Q: What does transition-state theory on optB88-vdW//r2SCAN+rVV10 give for tricarbonyl(trimethylenemethane)ruthenium adsorbed on a full inhibitor layer of butanoic acid (bound by nPrCOOH → C4H7O2* + ½ H2; 6.1 per nm²), less one molecule per cell, on clean (111) facet of Cu (1.48 nm² cell) (remark: not checked against measurements; with estimated vibrations)?
A: The log10 of the rate constant of molecular desorption in s⁻¹ (150 °C) is 12.4.

Task: estimate the transition-state theory on optB88-vdW//r2SCAN+rVV10 result for (cyclopentadienyl)tris(dimethylamido)hafnium adsorbed on a full inhibitor layer of octylphosphonic acid (bound by OctPO3H2 → PC8H18O3* + ½ H2; 5.4 per nm²) on clean (110) facet of W (1.48 nm² cell) (remark: not checked against measurements; with estimated vibrations).
Answer: log10 of the rate constant of molecular desorption in s⁻¹ (150 °C) 9.6, log10 of the rate constant of molecular desorption in s⁻¹ (250 °C) 11.5 and log10 of the rate constant of molecular desorption in s⁻¹ (350 °C) 12.7

Task: estimate the transition-state theory on optB88-vdW//r2SCAN+rVV10 result for hydridodimethylaluminium adsorbed on a full inhibitor layer of butanethiol (bound by BuSH → C4H9S* + ½ H2; 5.6 per nm²) on clean TiN(100) surface (1.78 nm² cell) (remark: not checked against measurements; its electronic state is in doubt; the reference layer relaxed to a lower form; with estimated vibrations).
Answer: log10 of the rate constant of molecular desorption in s⁻¹ (150 °C) 12.0 and log10 of the rate constant of molecular desorption in s⁻¹ (250 °C) 12.7

Q: What does transition-state theory on ωB97M-V//r2SCAN+rVV10 give for (cyclopentadienyl)tris(dimethylamido)hafnium adsorbed on a full inhibitor layer of 1,3-dimethylimidazol-2-ylidene (bound by IMe + H* → C5H9N2*; 0.8 per nm²) on OH-terminated amorphous HfO2 (6.7 OH nm⁻²) (1.19 nm² cell) (remark: not checked against measurements; it binds more strongly between the inhibitors; one patch of a glass that a learned potential made; with estimated vibrations)?
A: The log10 of the rate constant of molecular desorption in s⁻¹ (150 °C) is 6.7, the log10 of the rate constant of molecular desorption in s⁻¹ (250 °C) is 9.8 and the log10 of the rate constant of molecular desorption in s⁻¹ (350 °C) is 12.0.

Q: What does transition-state theory on optB88-vdW//r2SCAN+rVV10 give for TiI4 adsorbed on a full inhibitor layer of (dimethylamino)trimethylsilane (bound by SiMe3(NMe2) + H* → SiC3H9* + C2H7N; 2.8 per nm²), less one molecule per cell, on OH-terminated amorphous SiO2 (4.1 OH nm⁻²) (1.45 nm² cell) (remark: not checked against measurements; one patch of a glass that a learned potential made; the slab has a lower form; with estimated vibrations)?
A: The log10 of the rate constant of molecular desorption in s⁻¹ (250 °C) is 11.3 and the log10 of the rate constant of molecular desorption in s⁻¹ (400 °C) is 12.7.